Within revPBE+D3(BJ), rhombohedral BiSbTe3 in R-3m, No. 166 (R-3m ordering, 33% unlike pairs) is found to have an energy difference ΔE with respect to the R-3m arrangement having 0% dissimilar-atom pairs of 0.416 meV/atom.
Within vdW-DF-cx, rhombohedral Sc2InAl2N5 in R-3m, No. 166 (R-3m ordering, 25% unlike pairs) (remark: doubtful: it includes the strain energy of another functional's geometry) is found to have an energy difference ΔE with respect to the R-3m arrangement having 0% dissimilar-atom pairs of -18.40 meV/atom.